First-principles data

Q: What does PBEsol with spin–orbit coupling give for CuHfSi2 in P4/nmm, #129?
A: The resistivity rise at 300 K is 0.39 % per K, the resistivity at 77 K is 2.3 μΩ cm, the resistivity of 8nm wire along best of three axes at 300 K is 36 μΩ cm, the current weighted mean free path at 300 K is 8.2 nm, the Drude lifetime at 300 K is 13 fs and the electronic thermal conductivity by Wiedemann Franz at 300 K is 36 W/(m K).

Task: estimate the DFT-r2SCAN result for Al9Co2Sr in P6/mmm, #191.
Answer: resistivity rise at 300 K 0.40 % per K, resistivity at 77 K 1.3 μΩ cm, resistivity of 8nm wire along best of three axes at 300 K 24 μΩ cm, current weighted mean free path at 300 K 28 nm, Drude lifetime at 300 K 36 fs and electronic thermal conductivity by Wiedemann Franz at 300 K 60 W/(m K)

Q: What does DFT-r2SCAN give for As3Rh6SiSr in P-6m2, #187?
A: The resistivity rise at 300 K is 0.37 % per K, the resistivity at 77 K is 4.9 μΩ cm, the resistivity of 8nm wire along best of three axes at 300 K is 50 μΩ cm, the current weighted mean free path at 300 K is 5.6 nm, the Drude lifetime at 300 K is 13 fs and the electronic thermal conductivity by Wiedemann Franz at 300 K is 22 W/(m K).

Q: What does DFT-r2SCAN give for PtSSb in P213, #198?
A: The resistivity rise at 300 K is 0.36 % per K, the resistivity at 77 K is 12 μΩ cm, the resistivity of 8nm wire along best of three axes at 300 K is 130 μΩ cm, the current weighted mean free path at 300 K is 6.5 nm, the Drude lifetime at 300 K is 9.4 fs and the electronic thermal conductivity by Wiedemann Franz at 300 K is 9.8 W/(m K).

Q: What does DFT-r2SCAN give for tetradymite-type Hf2PTe2 in R-3m, #166?
A: The resistivity rise at 300 K is 0.36 % per K, the resistivity at 77 K is 8.0 μΩ cm, the resistivity of 8nm wire along best of three axes at 300 K is 44 μΩ cm, the current weighted mean free path at 300 K is 5.7 nm, the Drude lifetime at 300 K is 8.2 fs and the electronic thermal conductivity by Wiedemann Franz at 300 K is 17 W/(m K).

Task: estimate the DFT-r2SCAN result for CdZr2 in I4/mmm, #139.
Answer: resistivity rise at 300 K 0.35 % per K, resistivity at 77 K 6.9 μΩ cm, resistivity of 8nm wire along best of three axes at 300 K 49 μΩ cm, current weighted mean free path at 300 K 4.6 nm, Drude lifetime at 300 K 7.2 fs and electronic thermal conductivity by Wiedemann Franz at 300 K 19 W/(m K)

Task: estimate the DFT-r2SCAN result for AuInN2Ti4 in P-6m2, #187.
Answer: resistivity rise at 300 K 0.41 % per K, resistivity at 77 K 4.5 μΩ cm, resistivity of 8nm wire along best of three axes at 300 K 43 μΩ cm, current weighted mean free path at 300 K 5.1 nm, Drude lifetime at 300 K 12 fs and electronic thermal conductivity by Wiedemann Franz at 300 K 19 W/(m K)

Task: estimate the DFT-r2SCAN result for Cu2ScSi2 in I4/mmm, #139.
Answer: resistivity rise at 300 K 0.39 % per K, resistivity at 77 K 1.1 μΩ cm, resistivity of 8nm wire along best of three axes at 300 K 34 μΩ cm, current weighted mean free path at 300 K 20 nm, Drude lifetime at 300 K 24 fs and electronic thermal conductivity by Wiedemann Franz at 300 K 75 W/(m K)